First-principles data

1. a-InGaZnO4 (low density, 5.24 g/cc), Zn atom (bonded to 4 O; 3.06 Å from the defect) at an O vacancy holding one H (charge -1; as H on metal; the missing O was bonded to 2 Ga and 1 Zn; nearest metals Ga at 1.8 Å, Ga at 1.9 Å, Zn at 2.4 Å, Zn at 3.1 Å and Zn at 3.3 Å): HSE06 on r2SCAN geometries (remark: such values missed their lab check; a learned potential made the glass; metals trap two of the electrons, and in HSE06 such forms are almost never as stable as charge +1) quadrupole coupling C_Q of ⁶⁷Zn 15.2 MHz